First-principles data

- Hf2TiFe6Sn3 (Immm): HISS energy of mixing from TiFe2Sn and HfFe2Sn in the Fm-3m structure 9.996 meV/atom